Calculated properties

| Formula | Space group | System | Theory | Result |
|---|---|---|---|---|
| KBa2Nb3O9 | P-3m1 | - | r2SCAN meta-GGA | degree of elongation of the equilibrium particle shape 1; flatness of the Wulff construction 1.04; relative area of the most exposed facet family in the Wulff construction 24 %; average surface energy γ_avg of the Wulff particle 1.22 J m⁻²; E_f of a 5 nm nanoparticle -2.901 eV/atom; Wadell sphericity of the Wulff polyhedron 0.94 |
| ZrCoP | Pnma | - | DFT (PBEsol) | magnetization M 0.00 μ_B/atom |
| Y₂InGaGe | Pmc2₁ | (120) facet | r2SCAN meta-GGA | specific surface energy 1.11 J m⁻² |
| Mg₂Hg₂CdSe₅ | I4̄m2 | neutral Cd vacancy (V_Cd), Cd-rich | r2SCAN+rVV10 | energy of formation 3.94 eV |